Calculated properties

compound; symmetry; system; theory; lattice constant a [Å]; mean distance from the doped site to its 12 nearest neighbours [Å]; change in volume per atom [%]
A15 AuV3; Pm-3n; tantalum-on-gold substitution, sublattice concentration 1/8; r2SCAN meta-GGA; 4.847; 2.694; 0.440